Compound  System  Functional  Shortest distance from the molecule's O to the surface's Ti [Å]  Height of the precursor's Mo above the undisturbed layer's top heavy atom [Å]  Net Bader charge of the adsorbed molecule [e]
clean (100)-oriented TiN surface  MoO2Br2 adsorbed on a full inhibitor layer of acetic acid (bound by AcOH → C2H3O2* + ½ H2; 5.6 per nm²), less one molecule per cell,, 1.78 nm² supercell  r2SCAN+rVV10  1.96  -1.1  -1.05